Compound  Space group  Method  Remark  ΔH_f [eV per atom]
Hf3ZrC4  P4/mmm  r²SCAN-L  doubtful: it includes the strain energy of another functional's geometry  -1.10